First-principles data

Q: What does r2SCAN+rVV10 give for NbTl3Se4 in I-43m?
A: The lowest exciton binding energy including phonon screening is 0.0546 eV, the radius of the lowest-energy exciton including ionic screening is 9.6 Å, the ionic-screening reduction in E_b relative to its value with electronic screening only (lowest exciton, direct or indirect) is 48 % and the phonon energy at which the cumulative ionic screening reaches 90% of its total is 13 meV.

Task: estimate the r2SCAN+rVV10 result for ordered ZnTe0.5S0.5 in Cm.
Answer: lowest exciton binding energy including phonon screening 0.0172 eV, radius of the lowest-energy exciton including ionic screening 41.2 Å, phonon energy at which the cumulative ionic screening reaches 90% of its total 40 meV and ionic-screening reduction in E_b relative to its value with electronic screening only (lowest exciton, direct or indirect) 46 %

Task: estimate the r2SCAN+rVV10 result for Mg4HgS5 in R3m.
Answer: lowest exciton binding energy including phonon screening 0.0673 eV, radius of the lowest-energy exciton including ionic screening 13.9 Å, phonon energy at which the cumulative ionic screening reaches 90% of its total 53 meV and ionic-screening reduction in E_b relative to its value with electronic screening only (lowest exciton, direct or indirect) 48 %